Calculated properties

Li2TaNbSe4 (P-6m2) by r²SCAN shifted to the HSE06 gap → calculated onset energy in excess of the band gap E<sub>g</sub> 0.70 eV, energy at which direct absorption first reaches 10 per micrometre 1.77 eV, α at 589 nm (direct transitions only) 25 per μm, ideal solar cell efficiency for a 0.5 μm thick absorber with direct absorption only 14.6 %
monoclinic RhV<sub>3</sub>O<sub>9</sub> (C2/c) by r²SCAN shifted to the HSE06 gap → calculated onset energy in excess of the band gap E<sub>g</sub> 0.22 eV, energy at which direct absorption first reaches 10 per micrometre 2.88 eV, α at 589 nm (direct transitions only) 0.00 per μm, ideal solar cell efficiency for a 0.5 μm thick absorber with direct absorption only 13.4 %
SnHgAg2Te3S (Cm, #8) by r²SCAN+rVV10 shifted to the HSE06 gap → calculated onset energy in excess of the band gap E<sub>g</sub> 0.03 eV, energy at which direct absorption first reaches 10 per micrometre 1.45 eV, α at 589 nm (direct transitions only) 24 per μm, ideal solar cell efficiency for a 0.5 μm thick absorber with direct absorption only 16.6 %
tetragonal SrMg<sub>30</sub>TiO<sub>32</sub> (P4/mmm) by r²SCAN+U shifted to the HSE06 gap → calculated onset energy in excess of the band gap E<sub>g</sub> 3.96 eV, energy at which direct absorption first reaches 10 per micrometre 6.31 eV, α at 589 nm (direct transitions only) 0.0063 per μm, ideal solar cell efficiency for a 0.5 μm thick absorber with direct absorption only 0.2 %
La6PdCl11 (C2/m) by r²SCAN+rVV10 shifted to the HSE06 gap → calculated onset energy in excess of the band gap E<sub>g</sub> 0.16 eV, energy at which direct absorption first reaches 10 per micrometre 1.07 eV, α at 589 nm (direct transitions only) 11 per μm, ideal solar cell efficiency for a 0.5 μm thick absorber with direct absorption only 8.1 %
tetragonal Tl<sub>4</sub>TeBr<sub>2</sub> (I-42d) by r²SCAN+rVV10 shifted to the HSE06 gap → calculated onset energy in excess of the band gap E<sub>g</sub> 0.30 eV, energy at which direct absorption first reaches 10 per micrometre 2.46 eV, α at 589 nm (direct transitions only) 4.2 per μm, ideal solar cell efficiency for a 0.5 μm thick absorber with direct absorption only 22.5 %
Fr2NaGaP2 (Ibam) by r²SCAN+rVV10 shifted to the HSE06 gap → calculated onset energy in excess of the band gap E<sub>g</sub> 0.15 eV, energy at which direct absorption first reaches 10 per micrometre 2.42 eV, α at 589 nm (direct transitions only) 3.0 per μm, ideal solar cell efficiency for a 0.5 μm thick absorber with direct absorption only 23.1 %
monoclinic Ba<sub>2</sub>GaSbO (P2<sub>1</sub>/m) by r²SCAN+rVV10 shifted to the HSE06 gap → calculated onset energy in excess of the band gap E<sub>g</sub> 0.20 eV, energy at which direct absorption first reaches 10 per micrometre 1.70 eV, α at 589 nm (direct transitions only) 27 per μm, ideal solar cell efficiency for a 0.5 μm thick absorber with direct absorption only 13.0 %
BaZnOTe (Cmcm) by r²SCAN+rVV10 shifted to the HSE06 gap → calculated onset energy in excess of the band gap E<sub>g</sub> 0.41 eV, energy at which direct absorption first reaches 10 per micrometre 3.88 eV, α at 589 nm (direct transitions only) 0.00 per μm, ideal solar cell efficiency for a 0.5 μm thick absorber with direct absorption only 6.1 %
rhombohedral Ca<sub>2</sub>SbAt (R-3m) by r²SCAN+rVV10 shifted to the HSE06 gap → calculated onset energy in excess of the band gap E<sub>g</sub> 0.25 eV, energy at which direct absorption first reaches 10 per micrometre 2.32 eV, α at 589 nm (direct transitions only) 3.9 per μm, ideal solar cell efficiency for a 0.5 μm thick absorber with direct absorption only 22.6 %
monoclinic AgBi<sub>3</sub>Te<sub>5</sub> (C2/m) by r²SCAN+rVV10 shifted to the HSE06 gap → calculated onset energy in excess of the band gap E<sub>g</sub> 0.29 eV, energy at which direct absorption first reaches 10 per micrometre 1.34 eV, α at 589 nm (direct transitions only) 94 per μm, ideal solar cell efficiency for a 0.5 μm thick absorber with direct absorption only 16.2 %
rhombohedral AgIrS<sub>2</sub> (R-3m) by r²SCAN shifted to the HSE06 gap → calculated onset energy in excess of the band gap E<sub>g</sub> 0.30 eV, energy at which direct absorption first reaches 10 per micrometre 2.39 eV, α at 589 nm (direct transitions only) 0.00 per μm, ideal solar cell efficiency for a 0.5 μm thick absorber with direct absorption only 16.3 %